First-principles data

Task: estimate the r2SCAN result for Co4Pt2Al3Ga3 [Pmmm] (1 + 1 superlattice).
Answer: average distance between Al and its 13 nearest neighbours 2.650 Å